Simulation summary

Calculations on a surface Zr atom (bonded to 6 O, and to F of the adsorbate; 1.3 Å below the adsorbate-free surface's top heavy atom; one of 2 alike) beside reacted SiF4 (split into F3Si (on O and Zr) and F (on Zr)) on bare monoclinic-phase ZrO<sub>2</sub> (-111) substrate (θ = 0.75 nm⁻²) with PBEsol ΔSCF on r²SCAN+rVV10 geometries (remark: its lab check passed, but had no case like this; its calibration, in a metal, may not carry over; other products may be lower; less sure for a transition metal in a compound) yield a core-level Zr 3d5/2 binding energy (from the vacuum level of the adsorbate-free surface, calibrated to one measured line) of 186.55 eV.